At the HSE06 level, phosphorus incorporated on the oxygen sublattice (next to 1 Mg and 2 Mo) in wolframite-type magnesium molybdate (P2/c) (6.25% P) shows a computed gap between filled and empty levels of 1.607 eV, a net spin moment of the cell of 1 μB and a largest spin moment on one atom of 0.807 μB.
At the r²SCAN+D3(BJ) level, Al2 Cu4 Ga1 In1 O8 (C2/m) shows a hole mass (harmonic mean over directions) of 1.098 m_e.
At the EV93 level, a slab cut parallel to the (100) plane of Mo1 Nb2 Ta1 W2 (about 10 Å thick (on the ordered crystal's own axes)) shows a density of states within about 0.2 eV of the Fermi level of 1.244 states/eV per atom.
According to PBEsol, vanadium incorporated on the antimony sublattice (3-fold site) in stibnite antimony trisulfide (Pnma) (1 in 16) (remark: doubtful: it includes the strain energy of another functional's geometry) has a substitution energy of -0.81 eV.